Formula & Space group & Case & Functional & Vibration angle of the defect's Al atom from a ⟨111⟩ direction [degrees] \\
\hline
bixbyite In$_2$O$_3$ & Ia$\bar{3}$ & Al replacing In next to N replacing O, charge 0, C1 symmetry, local vibrational mode: the 3rd highest of 3, in a phonon gap & DFT (r2SCAN) & 18 \\